First-principles data

Compound; Symmetry; Functional; Energy of the dominant peak in the electron energy-loss spectrum from time-dependent DFT [eV]
Ru4U2Y3; I4/mmm, #139; time-dependent r2SCAN; 34.8
AlBa2Pt; R3m, #160; time-dependent r2SCAN; 24.3
MnSe4Ti; P-3m1, #164; time-dependent r2SCAN; 19.9
B2Ir2Sc; Fddd, #70; time-dependent r2SCAN; 23.5
PtSbSi; Pbca, #61; time-dependent r2SCAN; 19.2
BeZnSi2P4; I-4; time-dependent r2SCAN; 18.4
La3NiSi3; Imm2, #44; time-dependent r2SCAN; 14.2
spinel Al2S4Zn; -; time-dependent r2SCAN; 19.7